formula	system	theory	remark	result
gaseous tBuSH	name: tert-butanethiol	ωB97M-V//ωB97X-D3(BJ)	not checked against measurements; the ion is at best metastable	adiabatic electron affinity (the anion is in loosely held pieces) -0.51 eV
gaseous AlF2(C2H4)	name: (ethylene)difluoroaluminium	ωB97M-V//ωB97X-D3(BJ)	not checked against measurements	adiabatic electron affinity 1.83 eV
gaseous AuF2	name: gold difluoride	PBE0-D3(BJ)//ωB97X-D3(BJ)	not checked against measurements; includes a large, rough spin-orbit shift	adiabatic electron affinity 4.06 eV
gaseous V(NH2)2	name: diamidovanadium	ωB97M-V//ωB97X-D3(BJ)	not checked against measurements; a ground state's spin is unsure; the ion may have a lower form	adiabatic electron affinity 0.23 eV; anion vertical detachment energy 0.54 eV
gaseous AlH2F	name: fluorodihydridoaluminium	r²SCAN-D4//ωB97X-D3(BJ)	not checked against measurements	adiabatic electron affinity 0.51 eV; anion vertical detachment energy 1.27 eV
gaseous CoCl2(C2H4)	name: dichloro(ethylene)cobalt	B2GP-PLYP-D3(BJ)//ωB97X-D3(BJ)	not checked against measurements; spin-contaminated	adiabatic electron affinity 2.35 eV; anion vertical detachment energy 2.95 eV
gaseous MoF5(NCO)	name: pentafluoro(isocyanato)molybdenum	ωB97M-V//ωB97X-D3(BJ)	not checked against measurements; a structure keeps a stray imaginary mode	adiabatic electron affinity 4.45 eV
gaseous Cu(acac)(OH2)	name: (acetylacetonato)(aqua)copper	ωB97M-V//ωB97X-D3(BJ)	not checked against measurements	adiabatic electron affinity (the anion is in loosely held pieces) 0.10 eV; anion vertical detachment energy (the anion is in loosely held pieces) 1.13 eV
gaseous CO2	name: carbon dioxide	B2GP-PLYP-D3(BJ)//ωB97X-D3(BJ)	not checked against measurements; the ion is at best metastable	adiabatic electron affinity -0.57 eV; anion vertical detachment energy 1.00 eV
gaseous CH2C	-	ωB97M-V//ωB97X-D3(BJ)	not checked against measurements	adiabatic electron affinity 0.42 eV
gaseous Mo(acac)2	name: bis(acetylacetonato)molybdenum	PBE0-D3(BJ)//ωB97X-D3(BJ)	not checked against measurements; a ground state's spin is unsure	adiabatic electron affinity (the anion is rearranged) 0.57 eV; anion vertical detachment energy (the anion is rearranged) 1.58 eV
gaseous Sn(vinyl)4	name: tetravinyltin	r²SCAN-D4//ωB97X-D3(BJ)	not checked against measurements; the ion is at best metastable	adiabatic electron affinity -0.07 eV; anion vertical detachment energy 1.01 eV